When the gas-phase ligand exchange GeH4 + Al(CH3)3 → GeH3CH3 + AlH(CH3)2 is calculated with PW6B95-D3(BJ)//ωB97X-D3(BJ) (remark: not checked against measurements), the ΔH of reaction at 298 K is 16.5 kJ/mol. We ran r²SCAN on a fluorine–fluorine defect pair (Fᵢ–F_{O}) in InGaZnO₄ (#10) (Ga and Zn ordered in rows, charge 0, on the O site with 2 Ga at 1.89 to 1.90 Å and 2 Zn at 1.99 to 2.34 Å, atom: F with 1 Ga at 1.90 Å, 2 Zn at 1.95 to 2.16 Å, 1 F at 2.24 Å and 2 O at 2.35 to 2.36 Å, part of the defect) and found that its ground-state q_Bader(F) is -0.78 e. We ran B3LYP-D4/C-PCM with 12 explicit outer waters on aqueous-phase [In(C₂H₆O₇P₂)(OH)(H₂O)₃] (octahedral, singlet, ligand bound by 2 phosphoryl O, protonated at alcohol O and phosphoryl O ×2; ligand, in any protonation state: 1-hydroxyethane-1,1-diphosphonate) and found that its average In–O bond distance for coordinated phosphoryl groups is 2.213 angstrom, its average In–OH bond length is 2.119 angstrom, its ⟨r(In–OH2)⟩ is 2.215 angstrom, its number of solute–H···OH₂ hydrogen bonds to the outer waters is 7 and its H-bond count with outer waters (solute as acceptor) is 6. When an H atom (of a hydroxyl; nearest O at 0.969 and 2.18 Å; its O has Zn at 1.99 Å (which has 5 O), Zn at 2.01 Å (4 O)) at interstitial H (charge -1; as a hydroxyl; nearest metals Zn at 2.4 Å, Zn at 2.5 Å, Zn at 2.8 Å, In at 2.9 Å and Ga at 2.9 Å) in amorphous In-Ga-Zn oxide (In:Ga:Zn = 1:3:2) is calculated with r²SCAN (remark: such values missed their lab check, which had only other elements; a learned potential made the glass; metals trap two of the electrons, and in HSE06 such forms are almost never as stable as charge +1), the C_Q(²H) is 0.294 MHz and the ηQ is 0.01.